Calculated properties

According to r2SCAN + spin-orbit coupling, Fe7Al2 (space group No. 164) has a μ_orb of Al (spins ∥ c) of -0.002 Bohr magnetons and an Al orbital moment for magnetization along the a axis of -0.002 Bohr magnetons.

At the HSE06 + spin-orbit coupling level, p-type carriers in Ba3Te4O11 (space group No. 2) (remark: The holes are so heavy that they may hop rather than move in bands, which the calculation assumes) shows a maximum PF/τ at room temperature of 4.2 ×10¹⁰ W/(m K² s), a maximum PF/τ at 600 K of 4.5 ×10¹⁰ W/(m K² s) and a maximum PF/τ at 900 K of 4.0 ×10¹⁰ W/(m K² s).

At the r2SCAN+rVV10 with HSE06 band edges level, SnS2 on BiOI shows an electron barrier from BiOI into SnS2 of -0.066 eV.

According to r2SCAN + spin-orbit coupling, Ti5CoNi4 (space group No. 123) has a magneto-crystalline anisotropy energy density K_MCA of -0.0057 MJ/m³ and a MCA energy of -0.0048 meV per magnetic atom.

At the DFT (r2SCAN) level, MgIr2Ga3 (space group No. 65) shows an Ir quadrupolar coupling constant C_Q (absolute value) of 204 MHz and a highest-frequency Ir NQR line of 102 MHz.

According to r2SCAN+rVV10, ZrSi2(010) deposited on Nd2O2Se(01-11) (remark: this method failed a lab check: work of separation) has a work of separation (WoS) of 1.11 J/m2.

At the r2SCAN+rVV10 shifted to the HSE06 gap level, C13H8Br2ClNO (space group No. 2) shows an Abbe number V_d of 5.5.

At the r2SCAN+U level, In3CrF6 (space group R-3) shows an In RMS displacement per axis at 298 K of 0.186 angstrom, a Cr RMS displacement per axis at 298 K of 0.124 angstrom and a F RMS displacement per axis at 298 K of 0.167 angstrom.

According to DFT (r2SCAN), the 197Au Mössbauer spectrum of La5Pt5Au2 (space group No. 12) has a quadrupole splitting ΔE_Q of Au of 3.80 mm/s, an electric field gradient V_zz at Au of 34.5 ×10²¹ V/m² and an EFG asymmetry parameter η at the Au site of 0.49.

At the r2SCAN + spin-orbit coupling level, Lu2CoB6 (space group No. 55) shows a Co orbital moment for magnetization along the a axis of 0.053 Bohr magnetons.

At the r2SCAN with HSE06 band edges level, the Ba_Mg defect in BaMgO2 (space group No. 129) (growth conditions most conducive to defect formation) shows a defect formation energy of the 0 charge state for E_F at the valence band edge of 2.30 eV.

According to DFT (r2SCAN), the V_Fe^× defect in MnFe6Ge6 (space group No. 191) (iron-rich environment) (remark: ends as Mn on Fe's site, 4.8 Å from a vacancy of Mn) has a ΔM_tot of -4.3 Bohr magnetons.

According to hybrid DFT (HSE06), electrons in the conduction band of TlHoSe2 (space group No. 166) has a maximum PF/τ at room temperature of 24 ×10¹⁰ W/(m K² s), a maximum PF/τ at 600 K of 68 ×10¹⁰ W/(m K² s) and a maximum PF/τ at 900 K of 110 ×10¹⁰ W/(m K² s).

According to HSE06 + spin-orbit coupling, p-type carriers in RbAuBr4 (rubidium tetrabromoaurate) (space group No. 14) has a maximum PF/τ at room temperature of 10 ×10¹⁰ W/(m K² s), a maximum PF/τ at 600 K of 14 ×10¹⁰ W/(m K² s) and a maximum PF/τ at 900 K of 14 ×10¹⁰ W/(m K² s).

According to r2SCAN+rVV10 with HSE06 band edges, R-3 CrGeTe3(0001) on P-3m1 CaMg2Sb2(0001) has a hole barrier from CrGeTe3 into CaMg2Sb2 of -0.50 eV and an electron barrier from CaMg2Sb2 into CrGeTe3 of -1.12 eV.

According to HSE06 + spin-orbit coupling, TlC3H2Se (space group No. 2) has a 900 K undoped thermopower along the axis of third-highest σ of -35 μV K⁻¹.

At the HSE06 + spin-orbit coupling level, Ba3SiO (space group No. 74) shows a c-axis electrical conductivity per relaxation time σ/τ of the undoped material at room temperature of 0.0018 ×10¹⁸ per Ω m s, a c-axis electrical conductivity per relaxation time σ/τ of the undoped material at 600 K of 0.14 ×10¹⁸ per Ω m s and a c-axis electrical conductivity per relaxation time σ/τ of the undoped material at 900 K of 0.75 ×10¹⁸ per Ω m s.

At the r2SCAN + spin-orbit coupling level, electrons in the conduction band of Ba5Hf4S13 (space group No. 139) (remark: The undoped crystal's own electrons and holes change the coefficient by 10 μV/K or more up to 10¹⁸ per cm³ at 900 K, and the second set's often at heavier doping and lower temperature too. Those values hang on the gap, and on giving electrons and holes the same relaxation time. r2SCAN usually makes a gap too narrow. HSE06 gives these bands a gap of 1.37 eV) shows a maximum PF/τ at room temperature of 5.0 ×10¹⁰ W/(m K² s), a maximum PF/τ at 600 K of 11 ×10¹⁰ W/(m K² s) and a maximum PF/τ at 900 K of 20 ×10¹⁰ W/(m K² s).

At the r2SCAN+rVV10 with HSE06 band edges level, the GeSb2Te4(0001)/Ta2O5(100) heterointerface (remark: this method missed its lab check) shows an electron barrier from Ta2O5 into GeSb2Te4 of -0.25 eV.

At the r2SCAN with HSE06 band edges level, the Nb_Sn defect in columbite-type tin dioxide (growth conditions most conducive to defect formation) (remark: further charges may be stable) shows a ΔH_f (E_F = E_VBM + E_g/2) of -1.60 eV.

According to r2SCAN+rVV10, Ta2Te2Se (space group C2/m) has a C25 of 1.2 GPa.

At the r2SCAN + spin-orbit coupling level, FePd6Bi (space group P4/mmm) shows a μ_orb of Fe (spins ∥ c) of 0.053 Bohr magnetons and a m_orb(Fe) for M ∥ [110] of 0.061 Bohr magnetons.

At the DFT (r2SCAN) level, the 193Ir Mössbauer spectrum of La5Ir2AgIn2 (space group P4/mbm) shows a quadrupole splitting ΔE_Q of Ir of -4.77 mm/s, an electric field gradient V_zz at Ir of -30.7 ×10²¹ V/m² and an EFG asymmetry parameter η at the Ir site of 0.23.

At the DFT (r2SCAN) level, Ca3Ni6IrB2 (space group No. 166) shows an electric field gradient V_zz at Ir of -36.6 ×10²¹ V/m² and an EFG asymmetry parameter η at the Ir site of 0.00.